Calculated properties

At the derived from a search for surface states (r2SCAN) level, Al4Ge3O12 in P21212 (remark: may differ on a face or cut of like energy) shows a surface-to-bulk band gap ratio (semilocal DFT) of 95 %.